Computed values

Calculations on MgZnPb6S8 in P-1 with SOGGA11-X (remark: doubtful: it includes the strain energy of another functional's geometry) yield an energy of mixing from MgPb3S4 and ZnPb3S4 in the C2/m structure of 1.169 meV/atom.